First-principles data

formula & method & remark & result \\
\hline
Fd-3m Si(110) on Pbca ZnAs(010) & r2SCAN+rVV10 & - & work of separation 2.05 J/m2; minimum interfacial distance 2.31 angstrom; interface dipole Δ 0.586 eV \\
GaF3(10-14) (R-3c) on NaCl(110) (Fm-3m) & r2SCAN+rVV10 & - & work of separation 0.785 J/m2; minimum interfacial distance 2.21 angstrom; interface dipole Δ 2.30 eV \\
Fm-3m CsF(100) on R-3m RbErS2(0001) & r2SCAN+rVV10 & - & work of separation 0.334 J/m2; minimum interfacial distance 2.62 angstrom; interface dipole Δ 1.66 eV \\
KCl(100) (Fm-3m) on GaSb(100) (F-43m) & r2SCAN+rVV10 & - & work of separation 0.289 J/m2; minimum interfacial distance 2.67 angstrom; interface dipole Δ -1.46 eV \\
LiCl(100) (Fm-3m) on Ca4Sb2O(001) (I4/mmm) & r2SCAN+rVV10 & - & work of separation 0.341 J/m2; minimum interfacial distance 2.82 angstrom; interface dipole Δ -0.538 eV \\
Nb2O5(111) (C2/c) on YOF(0001) (R-3m) & r2SCAN+rVV10 & - & work of separation 0.959 J/m2; minimum interfacial distance 2.09 angstrom; interface dipole Δ 0.520 eV \\
MgPd(110) (Pm-3m) on V3B4(001) (Immm) & r2SCAN+rVV10 & - & work of separation 2.91 J/m2; minimum interfacial distance 2.50 angstrom; junction contact potential 0.117 eV \\
film of Nb(110) on Al-terminated 312 MAX-type Ti3AlC2(0001) & r2SCAN+rVV10 & - & work of separation 3.89 J/m2; work of adhesion (capped at twice the metal surface energy) 3.89 J/m2; θ_c 55.2 °; interfacial distance 2.27 angstrom \\
Fm-3m MgS(100) on Pcca BiGaO3(010), fit 3 & r2SCAN+rVV10 & - & work of separation 0.247 J/m2; minimum interfacial distance 3.38 angstrom; interface dipole Δ 0.0538 eV \\
CoSi(100) (P213) on MgO(100) (Fm-3m), lattice match 2 & r2SCAN+rVV10 & this method failed a lab check: work of separation & work of separation 1.39 J/m2 \\
Fm-3m CaSe(100) on R-3m Bi2Se3(0001) & r2SCAN+rVV10 & - & work of separation 0.304 J/m2; minimum interfacial distance 3.28 angstrom; interface dipole Δ -0.251 eV \\
Fm-3m TiN(100) on F-43m ZnS(110) & r2SCAN+rVV10 & this method failed a lab check: work of separation & work of separation 0.616 J/m2 \\
film of Re(0001) on C-terminated ζ-Fe2N-type W2C(110) & r2SCAN+rVV10 & - & work of separation 4.24 J/m2; work of adhesion (capped at twice the metal surface energy) 4.24 J/m2; θ_c 71.1 °; interfacial distance 1.60 angstrom \\
KBr(100) (Fm-3m) on NaBr(100) (Fm-3m) & r2SCAN+rVV10 & - & work of separation 0.176 J/m2; minimum interfacial distance 3.02 angstrom; interface dipole Δ -0.414 eV \\
K3Bi(10-11) (P63/mmc) on In4Sn3O12(01-1) (P-1) & r2SCAN+rVV10 & - & work of separation 0.997 J/m2; minimum interfacial distance 2.47 angstrom; interface dipole Δ -2.90 eV \\
BL MgBr2 & r2SCAN+rVV10 & - & work of separation 0.176 J/m2; interlayer shear stiffness 9.08 GPa/nm; vertical distance between the layers' facing surface atoms 3.28 angstrom \\